gallium nitride GaN, defect pair of Ca replacing Ga and Al replacing Ga, charge +1, spin 1, about C1 symmetry, nucleus: Ga with 4 N at 1.91 to 1.98 Å, 4.07 Å from the atom with the most spin by r2SCAN on HSE06 geometries (remark: the isotropic part lacks core polarization; in a test radical the isotropic part was over 25% off the all-electron value) → ⁶⁹Ga isotropic hyperfine coupling -43.0 MHz, anisotropic part (A∥ − a_iso)/2 of the ⁶⁹Ga hyperfine interaction 0.72 MHz